DFT results

crystal & space group & method & result \\
\hline
AgRuAs & #129 & r2SCAN & main component Vzz of the EFG tensor at As -5.97 ×10²¹ V/m²; As-site field-gradient asymmetry parameter 0.00; As quadrupolar coupling constant CQ (absolute value) 44.9 MHz; highest pure quadrupole resonance frequency of arsenic 22.5 MHz \\
Rh6LaSiAs3 & #187 & r2SCAN & La-5d N(EF) per eV per La atom 0.30; La-4f N(EF) per eV per La atom 0.054; Rh-4d N(EF) per eV per Rh atom 0.60; Si-3p N(EF) per eV per Si atom 0.17; As-4s N(EF) per eV per As atom 0.035; As-4p N(EF) per eV per As atom 0.27 \\
C7H8O2S2 & #14 & HSE06 & computed direct gap Eg^dir 3.63 eV; computed band gap with SOC 3.51 eV \\
Nb5Sr10O14N5 & #12 & r2SCAN & average partial charge on strontium by Bader partitioning 1.57 e; average partial charge on niobium by Bader partitioning 2.47 e; average partial charge on oxygen by Bader partitioning -1.40 e; average partial charge on nitrogen by Bader partitioning -1.69 e \\